ZnInGaO4 (R3m), Er on Ga's site, ordered model, neutral, 1e20 defects/cm³ by r2SCAN + T-matrix and Boltzmann transport (remark: this method missed its lab check; the real, disordered material conducts heat much less well) → average phonon-defect scattering rate at 2 THz due to force-constant changes only 2.6 ns⁻¹
zinc-blende GeSi, tungsten-for-silicon substitution, ordered cell, 1 × 10²⁰ defects per cm³, each with charge -1 and 1 unpaired spin, no phonon scattering by free carriers by HSE06 (partly with r2SCAN force constants) + T-matrix and Boltzmann transport (remark: the same calculation in r2SCAN missed its lab check on dopants that give free carriers; leaves out scattering by the defect's spin or reorientation; from a small supercell, whose images affect the defect strongly; the real, disordered material conducts heat much less well; the force constants are rough) → average phonon-defect scattering rate at 0.5 THz due to force-constant changes only 0.063 ns⁻¹, average phonon-defect scattering rate at 1 THz due to force-constant changes only 0.92 ns⁻¹, average phonon-defect scattering rate at 1.5 THz due to force-constant changes only 4.3 ns⁻¹, average phonon-defect scattering rate at 2 THz due to force-constant changes only 16 ns⁻¹, average phonon-defect scattering rate at 3 THz due to force-constant changes only 97 ns⁻¹, average phonon-defect scattering rate at 4 THz due to force-constant changes only 45 ns⁻¹
4H-SiC, aluminum interstitial, polytype 4H, defect charge +1, defect conc. 1E20/cm3, excl. free-carrier scattering by r2SCAN + T-matrix and Boltzmann transport (remark: this method missed its lab check on dopants that give free carriers; the defect's scattering is probably a little low) → average phonon-defect scattering rate at 2 THz due to force-constant changes only 0.21 ns⁻¹, average phonon-defect scattering rate at 3 THz due to force-constant changes only 1.2 ns⁻¹, average phonon-defect scattering rate at 4 THz due to force-constant changes only 4.4 ns⁻¹, average phonon-defect scattering rate at 6 THz due to force-constant changes only 55 ns⁻¹, average phonon-defect scattering rate at 8 THz due to force-constant changes only 120 ns⁻¹, average phonon-defect scattering rate at 12 THz due to force-constant changes only 180 ns⁻¹
beta-Ga2O3 (C2/m), aluminum interstitial, q = +3, n_def = 1 × 10²⁰ cm⁻³, no scattering by free carriers by HSE06 (partly with r2SCAN force constants) + T-matrix and Boltzmann transport (remark: the same calculation in r2SCAN missed its lab check on dopants that give free carriers; the defect's scattering is probably a little low; the longest shear waves are probably too slow) → average phonon-defect scattering rate at 1 THz due to force-constant changes only 2.9 ns⁻¹
alpha-Al2O3 (R-3c), V on Al's site, neutral, 2 unpaired electrons, 1e20 defects/cm³ by r2SCAN + T-matrix and Boltzmann transport (remark: this method missed its lab check; leaves out scattering by the defect's spin or reorientation) → average phonon-defect scattering rate at 2 THz due to force-constant changes only 0.086 ns⁻¹, average phonon-defect scattering rate at 3 THz due to force-constant changes only 0.45 ns⁻¹, average phonon-defect scattering rate at 4 THz due to force-constant changes only 1.5 ns⁻¹, average phonon-defect scattering rate at 6 THz due to force-constant changes only 8.8 ns⁻¹, average phonon-defect scattering rate at 8 THz due to force-constant changes only 23 ns⁻¹, average phonon-defect scattering rate at 12 THz due to force-constant changes only 52 ns⁻¹
m-HfO2, copper interstitial, q = +1, n_def = 1 × 10²⁰ cm⁻³, no scattering by free carriers by PBEsol (partly with r2SCAN force constants) + T-matrix and Boltzmann transport (remark: the same calculation in r2SCAN missed its lab check on dopants that give free carriers; the defect's scattering is probably a little low; the host's anharmonic force constants fit less well than usual) → average phonon-defect scattering rate at 1.5 THz due to force-constant changes only 1.3 ns⁻¹, average phonon-defect scattering rate at 2 THz due to force-constant changes only 6.5 ns⁻¹, average phonon-defect scattering rate at 3 THz due to force-constant changes only 37 ns⁻¹, average phonon-defect scattering rate at 4 THz due to force-constant changes only 36 ns⁻¹, average phonon-defect scattering rate at 6 THz due to force-constant changes only 66 ns⁻¹, average phonon-defect scattering rate at 8 THz due to force-constant changes only 63 ns⁻¹